When NaMn2F6 (P4_2nm) is calculated with r2SCAN+U, the calculated min. direct gap is 1.20 eV.

When Ba2Mn3CuSb4 (I-42d) is calculated with PBE, the calculated VBM–CBM gap is 0.00 eV.

We ran rev-vdW-DF2 on ordered Cd0.5Zn0.5Te (R3m) and found that its density is 5.62 g/cc and its ΔE vs. competing phases is 17 meV/atom.

When BiTh3Se4Cl (Pm) is calculated with HSEsol, the calculated min. direct gap is 0.73 eV and the density is 8.84 g/cc.

We ran r2SCAN on ScHfB4 (P6/mmm) and found that its atomic volume is 10.0 Å^3/atom.

We ran HSE06 on Rb2LiInF6 (Fm-3m) and found that its calculated VBM–CBM gap is 7.79 eV.

We ran r2SCAN on TlCu2GaSe4 (Pmn2_1) and found that its magnetization M is 0.00 Bohr magnetons per atom.

We ran r2SCAN on NbAl2 (I41/amd) and found that its atomic volume is 16.1 Å^3/atom.